Simulation summary

We ran DFT (r2SCAN) on Y on the Ca site ($\mathrm{Y_{Ca}}$) in Sn$_{4}$Cu$_{3}$AgCa$_{2}$ [C222, orthorhombic] (substituted fraction x = 1/6) (remark: doubtful) and found that its D(E) averaged from about 0.4 eV below to about 0.4 eV above E$_{F}$ is 0.351 states/eV per atom.
We ran AM05 on Fe$_{4}$Cs$_{2}$Sb$_{3}$P [Amm2, orthorhombic] and found that its D(E) averaged from about 0.4 eV below to about 0.4 eV above E$_{F}$ is 0.814 states/eV per atom, its spin polarization near the Fermi level is -50.16 % and its largest atomic spin magnetic moment is 0.923 Bohr magnetons.
When a neutral Ti-on-Ag antisite (4-fold site) in Ti3Ag3S8 [R-3m] (28-atom cell) is calculated with DFT (PBEsol), the D(E) averaged from about 0.4 eV below to about 0.4 eV above E$_{F}$ is 0.461 states/eV per atom.
We ran HSE12 on Ba on the La site ($\mathrm{Ba_{La}}$) in CuPdLaCa [Amm2, orthorhombic] (substituted fraction x = 1/6) and found that its D(E) averaged from about 0.4 eV below to about 0.4 eV above E$_{F}$ is 0.510 states/eV per atom.
When a neutral Pt vacancy ($\mathrm{V_{Pt}}$) (next to 3 In and 3 Pt) in SnInPt$_{4}$Ba$_{2}$ [P$\bar{3}$m1, trigonal] (32-atom supercell) is calculated with MVS, the D(E) averaged from about 0.4 eV below to about 0.4 eV above E$_{F}$ is 0.457 states/eV per atom.
When Ta on the W site ($\mathrm{Ta_{W}}$) in Mn$_{2}$WSi [Fm$\bar{3}$m, cubic] (substituted fraction x = 1/8) is calculated with HISS, the D(E) averaged from about 0.4 eV below to about 0.4 eV above E$_{F}$ is 0.432 states/eV per atom.
When Sn$_{2}$Au$_{2}$Pd [C2/c, monoclinic] is calculated with DFT (r2SCAN), the D(E) averaged from about 0.4 eV below to about 0.4 eV above E$_{F}$ is 0.339 states/eV per atom.
When Ti2NbSb [P4/mmm] is calculated with DFT (r2SCAN), the D(E) averaged from about 0.4 eV below to about 0.4 eV above E$_{F}$ is 0.750 states/eV per atom, the Voigt–Reuss–Hill shear modulus is 73.13 GPa, the VRH-averaged elastic modulus E is 186.3 GPa, the C$_{11}$ is 214.3 GPa, the C$_{12}$ is 106.9 GPa and the C$_{13}$ is 78.73 GPa.
We ran hybrid DFT (HSE06) on Cd on the Sc site ($\mathrm{Cd_{Sc}}$) (15-fold site) in Sc$_{5}$Si$_{3}$ [P6$_{3}$/mcm, hexagonal] (substituted fraction x = 1/20) and found that its D(E) averaged from about 0.4 eV below to about 0.4 eV above E$_{F}$ is 0.440 states/eV per atom.
When a neutral P vacancy ($\mathrm{V_{P}}$) (next to 2 Nb and 4 W) in WNb$_{2}$TaP$_{4}$ [Pmm2, orthorhombic] (32-atom supercell) is calculated with DFT (r2SCAN), the D(E) averaged from about 0.4 eV below to about 0.4 eV above E$_{F}$ is 0.385 states/eV per atom.
We ran r2SCAN+SOC on Al substituting for In in Zr2InN [P63/mmc] (1 in 8) and found that its D(E) averaged from about 0.4 eV below to about 0.4 eV above E$_{F}$ is 0.383 states/eV per atom.
When Ga$_{2}$Fe$_{5}$Si [I4/mmm, tetragonal] is calculated with DFT (PBEsol), the D(E) averaged from about 0.4 eV below to about 0.4 eV above E$_{F}$ is 0.833 states/eV per atom, the spin polarization near the Fermi level is 19.40 % and the largest atomic spin magnetic moment is 2.132 Bohr magnetons.
When Pb$_{3}$ZnSe$_{4}$ [Pm$\bar{3}$m, cubic] is calculated with optB88-vdW, the D(E) averaged from about 0.4 eV below to about 0.4 eV above E$_{F}$ is 0.239 states/eV per atom.
We ran DFT (PBEsol) on Sn$_{3}$Y$_{2}$Sb [I4$_{1}$/amd, tetragonal] and found that its D(E) averaged from about 0.4 eV below to about 0.4 eV above E$_{F}$ is 0.386 states/eV per atom.
When MoAl [Fd-3m] is calculated with HLE17 (remark: doubtful: the average over energy may be far from the value at the Fermi level itself, and can even change the other way), the D(E) averaged from about 0.4 eV below to about 0.4 eV above E$_{F}$ is 0.401 states/eV per atom.
We ran r2SCAN+SOC on Sn$_{2}$Ge$_{5}$ [P$\bar{1}$, triclinic] and found that its D(E) averaged from about 0.4 eV below to about 0.4 eV above E$_{F}$ is 0.057 states/eV per atom.
When SnNb$_{4}$Ca$_{4}$Ge$_{3}$ [Amm2, orthorhombic] is calculated with HISS, the D(E) averaged from about 0.4 eV below to about 0.4 eV above E$_{F}$ is 0.454 states/eV per atom.
We ran DFT (PBEsol) on Cr3Si-type RhNb$_{3}$ and found that its D(E) averaged from about 0.4 eV below to about 0.4 eV above E$_{F}$ is 0.914 states/eV per atom.
When Ti$_{3}$Nb$_{3}$Ge$_{2}$Si [P$\bar{6}$2m, hexagonal] is calculated with DFT (LDA), the D(E) averaged from about 0.4 eV below to about 0.4 eV above E$_{F}$ is 0.799 states/eV per atom.
We ran vdW-DF3-opt2 on Hf substituting for Y in YRh2GaSi [P4/nmm] (1 in 8) and found that its D(E) averaged from about 0.4 eV below to about 0.4 eV above E$_{F}$ is 0.472 states/eV per atom.
When Mn2PtAg [F222] is calculated with HISS, the D(E) averaged from about 0.4 eV below to about 0.4 eV above E$_{F}$ is 0.256 states/eV per atom, the spin polarization near the Fermi level is -5.71 % and the largest atomic spin magnetic moment is 4.553 Bohr magnetons.
When Pb on the Mg site ($\mathrm{Pb_{Mg}}$) in Cu$_{2}$MgBa [R$\bar{3}$m, rhombohedral] (substituted fraction x = 1/8) is calculated with HSEsol, the D(E) averaged from about 0.4 eV below to about 0.4 eV above E$_{F}$ is 0.451 states/eV per atom.
We ran HISS on a neutral La-on-Ga antisite (4-fold site) in La2Pt4Ga3Si [P-4m2] (30-atom cell) and found that its D(E) averaged from about 0.4 eV below to about 0.4 eV above E$_{F}$ is 0.425 states/eV per atom.
When S on the O site ($\mathrm{S_{O}}$) in ruthenium dioxide (RuO$_{2}$) [Pa$\bar{3}$, cubic] (substituted fraction x = 1/32) is calculated with hybrid DFT (HSE06), the D(E) averaged from about 0.4 eV below to about 0.4 eV above E$_{F}$ is 0.290 states/eV per atom.